First-principles data

GGA-PBEsol gives CuMo (No. 166) a DOS within ~0.2 eV of EF of 0.724 states/eV per atom, a Fermi velocity averaged over the Fermi surface of 5.840 10⁵ m/s and a ΔE (vs. Pmma phase) of 107.2 meV per atom.
HSE gives MoZrHfTe₆ (No. 156) a DOS within ~0.2 eV of EF of 0.202 states/eV per atom.